hybrid DFT (HSE06) run on interstitial H near the HfO2/InAs(001) interface, the InAs being In-terminated, 7.1 Å into the InAs from interface 2, the lower cation-terminated (001) face of InAs against HfO2, bonded to 1 As at charge +1, bonded to 1 In at charge -1, Fermi level at the VBM of InAs, against H2 molecules (remark: one site in one model; its depth differs with its charge; not checked against measurements) finished: formation energy of the +1 charge state = 0.42 eV, formation energy of the -1 charge state = 2.19 eV
PBE0-D3(BJ)//ωB97X-D3(BJ) run on gas-phase ligand exchange Rh(acac)(cod) + AlI3 → Rh(cod)I + Al(acac)I2, acac: acetylacetonate, cod: 1,5-cyclooctadiene (remark: not checked against measurements; a far lower saddle may exist) finished: singlet TS enthalpy at 298 K with respect to the isolated reactants (step 1 of 2) = -42.2 kJ mol⁻¹
rev-vdW-DF2 run on SiH3SiHSiH3 adsorbed on Ni/Si-terminated NiSi(111) precovered with 1.9 Me-amd per nm², 1.54 nm² cell, Me-amd: N,N'-dimethylacetamidinate (remark: this method missed its lab check on clean surfaces; the layer rearranges into a higher form than its reference, and a lower one may exist; the search may have missed a lower arrangement of the layer; the clean surface's cell may differ in width) finished: change in E_ads with respect to the pristine surface (positive = less strongly bound) = 0.18 eV
hybrid DFT (HSE06) run on HZO (space group Cmmm, No. 65), point defect Pd_{Hf} (remark: this charge state isn't settled) finished: d_NN(Pd–O) at q = +2 = 1.95 angstrom, off-centre displacement of the Pd atom at charge +2 = 0.17 angstrom, d_NN(Pd–O) at q = +1 = 1.97 angstrom, off-centre displacement of the Pd atom at charge +1 = 0.03 angstrom
binary-encounter-Bethe (BEB) theory on G0W0 levels//ωB97X-D3(BJ) run on gaseous AsOBr, name: bromooxoarsenic (remark: this method missed its lab check) finished: σ_max (total electron-impact ionization) = 9.22 Å²
optB86b-vdW on r²SCAN geometries run on niobium disilicide (space group P6_222, No. 180), Pt interstitial migration (remark: not checked against measurements) finished: migration barrier E_m (∥ [100]) = 1.55 eV, migration barrier in all three dimensions = 1.89 eV, dissolution energy of Pt at the rate-limiting saddle point (reference: bulk platinum) = 3.77 eV
r²SCAN ΔSCF on r²SCAN+rVV10 geometries run on chlorinated rutile TiO2(110), with 2.6 terminal Cl and 2.6 bridging Cl per nm², surface Ti atom (bonded to 5 O, and to S of the adsorbate; 2.6 Å below the adsorbate-free surface's top heavy atom) beside intact adsorbed EtSH, coverage 0.87 per nm² (remark: its lab check passed, but had no case like this; the substrate's Ti line converged slowly; less sure, as electrons probably drifted into a level that the hole pulls down; less sure for a transition metal in a compound) finished: Ti 2p3/2 BE shift from the substrate signal = -0.12 eV, screening component of the substrate-referenced titanium 2p3/2 binding-energy shift = -0.02 eV
HISS + one-dimensional multiphonon theory with HSE06 coupling run on CaF2 (space group Fm-3m), La on Ca's site, net spin 0 μB at charge -1 and 1 μB at charge -2 (remark: a lower electronic state was found; such values missed their lab check badly, and real capture can be far faster) finished: σ_n (direct multiphonon, 300 K, q = -1) = 1.3e-23 cm²